1. Ti2ReB2 (P4/mbm), r²SCAN geometry: r2SCAN + Boltzmann transport with a constant mean free path (remark: this method missed its lab check; a component's sign depends on the scattering that is assumed; the bands' parts of the mean Hall coefficient nearly cancel, so unequal scattering could change even its sign; so anisotropic that a polycrystal's value can lie far from the mean) ordinary low-field Hall coefficient R_H for B ∥ a at 295 K (negative for electrons) -0.179 ×10⁻¹⁰ m³/C, ordinary weak-field Hall coefficient at 295 K with the field along the c axis (negative for electron-like carriers) 3.93 ×10⁻¹⁰ m³/C, direction-averaged initial slope dρ_H/dB of the ordinary Hall resistivity at 295 K (negative if electron-like) 1.19 ×10⁻¹⁰ m³/C
2. (10-10)-plane 180° domain wall of wz-CuI, zigzag IDB* between domains of opposite polarity: r2SCAN meta-GGA (remark: not checked against measurements) domain wall energy per unit area 15.6 mJ/m², domain-wall sideways-motion barrier per unit area (entire wall advancing one step) 118.6 mJ/m², polarization change across the domain wall 52.3 μC cm⁻²
3. clean AlN(11-20), neutral In atom on Al's site, 1.07 nm² cell: r2SCAN+rVV10 change in the cell's outward dipole (with In in the top atomic layer, from the slab with In in the fifth atomic layer) 0.09 e Å, change in the cell's outward dipole (with In in the second atomic layer, from the slab with In in the fifth atomic layer) -0.01 e Å, change in the cell's outward dipole (with In in the third atomic layer, from the slab with In in the fifth atomic layer) 0.03 e Å, change in the cell's outward dipole (with In in the fourth atomic layer, from the slab with In in the fifth atomic layer) 0.01 e Å
4. NH3 adsorbed on Al-terminated θ-CuAl2(001): detailed balance with unit sticking on RPBE//rev-vdW-DF2 (remark: the same calculation in rev-vdW-DF2 missed its lab check on binding energies) lg(k_des/s⁻¹) at T = 200 °C 10.2, lg(k_des/s⁻¹) at T = 300 °C 11.1, lg(k_des/s⁻¹) at T = 400 °C 11.7
5. hydroxylated monoclinic HfO2(001), with 7.6 bridging OH per nm², after replacing 1.9 OH per nm² by Cl, reaction OH(surface) + 1/2 Cl2(g) → Cl(surface) + 1/2 O2(g) + 1/2 H2(g), 1.05 nm² cell: RPBE//r2SCAN+rVV10 (remark: not checked against measurements) mean differential reaction energy over the range from zero to this coverage 1.28 eV
6. the gas-phase dissociation ZnO → Zn + O: CCSD(T)//ωB97X-D3(BJ) (remark: not checked against measurements; the neutral has a lower form) dissociation energy at 0 K 1.06 eV
7. reaction Rh(CH3)(CO)2* + H* → Rh(CO)2* + CH4* on the Al/Rh-terminated RhAl(110) surface: RPBE//rev-vdW-DF2 (remark: this method puts whole depositions too far uphill) ΔE_r (each adsorbed species calculated separately) -0.88 eV
8. gas-phase reaction WEtCl5 → WCl5 + Et: ωB97M(2)//PBE0-D3(BJ) (remark: spin-orbit coupling is treated only roughly) BDE_298 99.9 kJ/mol
9. amorphous In-Ga-Zn oxide (In:Ga:Zn = 1:3:2), Zn atom (neighbours O at 1.84, 1.89 and 1.95 Å; nearest metal Ga at 2.91 Å; 2.4 Å from the defect) at an O vacancy (charge +2; the missing O was bonded to 1 Ga and 2 Zn; nearest metals Zn at 2.4 Å, Zn at 2.6 Å, Ga at 2.8 Å, Ga at 3.4 Å and Ga at 3.4 Å): r2SCAN meta-GGA (remark: not checked against measurements; a learned potential made the glass; without the cell's charged background, about 0.2 eV higher per unit of positive charge; with the core hole its sign may differ) Zn 1s binding energy shift in the initial-state approximation, relative to the Zn mean in the pristine film 0.59 eV, Zn 1s binding energy shift in the initial-state approximation, relative to the same atom without the defect 0.70 eV
10. monoclinic zirconia (P2_1/c), vacant O site complexed with the H interstitial, charge -2, spin 1/2, on the O site with 4 Zr at a mean 2.21 Å, about C1 symmetry, nucleus: O with 4 Zr at 2.10 to 2.31 Å and 1 H at 2.27 Å, 4.05 Å from the atom with the most spin: HSE06 hybrid DFT ¹⁷O hyperfine coupling (A_xx + A_yy + A_zz)/3 -2.66 MHz, oxygen-17 anisotropic hyperfine constant b, defined by A∥ = a + 2b -2.33 MHz, spin density integrated over the atom's Voronoi cell 0.032 electrons, local p-channel spin population (PAW-sphere projection) 0.005 electrons
11. the gas-phase dissociation NEtMe → CH3NCHCH3 + H, parent molecule: ethylmethylaminyl radical: B2GP-PLYP-D3(BJ)//ωB97X-D3(BJ) (remark: not checked against measurements) dissociation energy at 0 K 1.20 eV
12. B2 nickel monoaluminide (Pm-3m), Ag replacing Ni: r2SCAN meta-GGA (remark: not checked against measurements) relaxation volume 8.3 Å^3, slope of the defect formation energy versus biaxial strain in the (001) plane (tensile positive) -66 meV/%, ∂E_form/∂ε for [100] uniaxial loading with free lateral relaxation, tensile strain positive -20 meV/%
13. 6.25% Si-substituted polar orthorhombic HfO2 (Pca21) with layer-by-layer dopant filling of adjacent cation planes normal to b, unclamped Hf30Si2O64 supercell, homogeneous polarization inversion via centrosymmetric Pbcm, O shifting across the cation planes: r2SCAN+rVV10 mean anion displacement relative to the cations 0.786 Å, effective charge of an anion over its travel -2.05 e
14. Mo in hcp Ru at the symmetric tilt grain boundary with boundary plane (20-21) and rotation axis [1-210], A = 0.72 nm² per solute: r2SCAN meta-GGA (remark: only its sign was checked against measurements; the host has moments that may be an artifact) Rice-Wang change in cleavage work per impurity atom (negative when embrittling), impurity at its minimum-energy site on either cleaved surface -0.18 eV, work of separation with solute minus that without, per area (solute at the most stable site of either fracture surface) -0.04 J m⁻²
15. silicon, substitutional Mg, net magnetization 1 μB (q = -1), 0 μB (q = -2): HISS ΔQ (-1/-2) 1.34 amu^½ Å, maximum atomic displacement between charge states -1 and -2 0.15 Å
16. bare Cu(111) surface, reaction HfCp(NMe2)3 → C11H22HfN3* + H* (by C-H scission; HfCp(NMe2)3 = (cyclopentadienyl)tris(dimethylamido)hafnium) at a full inhibitor layer of iodoethane (bound by EtI → C2H5* + I*; 2.7 per nm²), less one molecule per cell,, cell footprint 1.48 nm², gas pressure set to 10 Pa: transition-state theory on optB88-vdW//r2SCAN+rVV10 (remark: not checked against measurements; a product has no bond to the surface, and might desorb; with estimated vibrations) base-10 logarithm of the reverse rate coefficient in s⁻¹ at 250 °C 11.0